First-principles data

formula; symmetry; system; theory; remark; result
Mg2FeGa3; P63/mmc; (10-10) surface, 13.5 Å film; PBEsol; doubtful; spin polarisation near the Fermi level -26.86 %
Zn3Si2GeC3S3; P31m; -; PET-OMat-S (machine-learned potential); -; bulk modulus 117 GPa
copper oxide Cu2O3; Fdd2; -; SevenNet-l3i5 (machine-learned potential); -; volume 10.4 Å³ per atom
GaAl4N5; I-4; (100) surface, 3.5 Å film; PBEsol; -; surface energy 3.52 J/m²
HfTiNi2Cu2In2; P-4m2; Tl substituting for In (site 1 of 2), 1 in 8; optPBE-vdW; -; density of states within about 0.4 eV of the Fermi level 0.489 states/eV per atom
zincblende SiGe; -; Rh incorporated on the Si sublattice (Rh_Si), 1 in 16; WC; doubtful: it includes the strain energy of another functional's geometry; substitution energy 1.18 eV
WPO5; C2/c; Se incorporated on the O sublattice (Se_O) (site 3 of 3), 1 in 20; r²SCAN; -; "lattice constant a 7.171 Å; lattice constant b 8.041 Å; lattice constant c 7.255 Å; mean distance from the doped site to its nearest neighbour 2.142 Å; change in volume per atom 3.507 %"
praseodymium ruthenium phosphide PrRu2P2; I4/mmm; -; r2SCAN+SOC; -; "density of states within about 0.4 eV of the Fermi level 0.660 states/eV per atom; largest spin moment on one atom 1.980 μB; largest orbital moment on one atom, in size 0.445 μB"
intermetallic Cu2Al3; P-3m1; vanadium incorporated on the Al sublattice (11-fold site), 1 in 18; PBEsol; doubtful; substitution energy 0.79 eV
Ba2LiAgHfS5; P-1; -; PET-OMat-S+D3(BJ) (machine-learned potential); -; bulk modulus 48 GPa
rocksalt SnSe; Fm-3m; Si incorporated on the Se sublattice (Si_Se), 1 in 16; HSE06; doubtful: it includes the strain energy of another functional's geometry; substitution energy 2.38 eV
Ca2Ni3CuGa4; P-4m2; neutral Ni-on-Ga antisite (site 3 of 3), 30-atom cell, from the pure elements; PET-OMat-S (machine-learned potential); -; formation energy 1.03 eV